First-principles data

| Crystal | Symmetry | Functional | Computed band gap Eg [eV] |
|---|---|---|---|
| ordered Mg₀.₂₅Cd₀.₇₅Se₀.₂₅S₀.₂₅Te₀.₅ | Pm | AM05+U+SOC | 0.56 |
| Al5N2P3 | R3m | HSE06 | 0.59 |
| TaZn3 | P4/mmm | r2SCAN+SOC | 0.00 |
| CuLi₅O₄ | C2/m | HSE06 | 2.75 |